Calculated properties

formula  symmetry  case  expt.  method  result
ZrO2  P42/nmc  (100) surface, 7.2 Å film  bulk ZrO2 (tetragonal, P42/nmc): band gap 5.8 eV  GGA-PBE  calculated bandgap energy 3.5 eV
ordered NiGe0.5Si0.5  P2_1/m  -  -  LDA (VWN)  density of states N(E) averaged over approximately E_F ± 0.2 eV 0.280 states/eV per atom